DFT results

Cs$_3$NaW$_2$O$_8$ (cesium sodium tungsten oxide) (space group No. 164)
functional: LC-ωPBE
C$_{44}$: 7.12 GPa
maximum zone-centre vibrational frequency of the computational cell: 989.4 cm⁻¹
VRH Poisson's ratio: 0.315
longitudinal acoustic velocity (polycrystalline average): 2.641 km/s
transverse sound velocity v$_t$ of the polycrystalline aggregate: 1.371 km/s
Θ$_D$ (elastic): 165.4 K

fluorine (F) (space group No. 87), under an applied pressure of 2 GPa
functional: DD-PBE0
calculated direct gap E$_g$,dir: 12.03 eV